| crystal | case | theory | remark | result |
|---|---|---|---|---|
| m-HfO2 | calcium–fluorine defect pair (Ca(Hf)–F(i)), M_tot = 1 μ_B at q = -2, M_tot = 0 μ_B at q = -3, metastable state at q = -3 | r2SCAN | one charge is never the lowest (negative U); such energies were too low in their lab check | vertical transition energy for radiative electron capture, initial charge state -2 1.32 eV |
| m-ZrO2 | interstitial carbon (C(i)), overall spin moment 1 μB when the defect charge is +1, 0 μB when it is 0 | HSE06 | one charge is never the lowest (negative U); the host also self-traps holes; such energies were too low in their lab check | vertical transition energy for radiative hole capture, initial charge state 0 2.25 eV; vertical absorption energy for exciting a valence band electron to the defect at charge +1 4.97 eV |